Calculated properties

compound & space group & case & theory & result \\
\hline
aluminium nitride & P6$_{3}$mc, hexagonal & periodically ordered alloy containing 1 Ga_Al per 4 Al lattice sites, wurtzite-derived Al$_{3}$GaN$_{4}$ cell in P3m1, no net charge, (0001) planes fully occupied by gallium, shear loading along [-12-10] on (10-10), relaxed so that only the applied shear stress remains & DFT-PBEsol & true shear stress (at 1.4% shear strain) 1.65 GPa; true shear stress (at 3.5% shear strain) 4.08 GPa; true shear stress (at 7% shear strain) 7.93 GPa; true shear stress (at 10.5% shear strain) 11.3 GPa; true shear stress (at 14% shear strain) 14.1 GPa; true shear stress (at 17.5% shear strain) 16.2 GPa \\
Si & Fd-3m & ordered alloy with C on 1 of 32 Si sites, neutral Si31C cell of symmetry I-43m, in shear on (111) along [11-2], other stresses relaxed & DFT-PBEsol & true shear stress (at 1.4% shear strain) 0.76 GPa; true shear stress (at 3.5% shear strain) 1.83 GPa; true shear stress (at 7% shear strain) 3.32 GPa; true shear stress (at 10.5% shear strain) 4.48 GPa; true shear stress (at 14% shear strain) 5.27 GPa; true shear stress (at 17.5% shear strain) 5.82 GPa \\
gallium(III) arsenide & F-43m, cubic & periodically ordered alloy containing 1 Zn_Ga per 8 Ga lattice sites, electrically neutral F-43m cell of Ga$_{7}$ZnAs$_{8}$, shear loading along [11-2] on (111), fully relaxed apart from the imposed shear & RPBE & true shear stress (at 21% shear strain) 4.09 GPa; true shear stress (at 24.5% shear strain) 4.46 GPa; true shear stress (at 28% shear strain) 4.74 GPa; true shear stress (at 31.5% shear strain) 4.94 GPa; true shear stress (at 35% shear strain) 5.05 GPa; true shear stress (at 38.5% shear strain) 5.04 GPa \\
gallium(III) nitride & P6$_{3}$mc, hexagonal & periodically ordered alloy containing 1 Al_Ga per 8 Ga lattice sites, wurtzite phase, neutral Ga$_{7}$AlN$_{8}$ cell with P3m1 symmetry, sheared on the (10-10) plane in the [-12-10] direction, all other stresses relaxed to zero & DFT-r2SCAN & true shear stress (at 1.4% shear strain) 1.61 GPa; true shear stress (at 3.5% shear strain) 4.03 GPa; true shear stress (at 7% shear strain) 7.95 GPa; true shear stress (at 10.5% shear strain) 11.5 GPa; true shear stress (at 14% shear strain) 14.6 GPa; true shear stress (at 17.5% shear strain) 17.2 GPa \\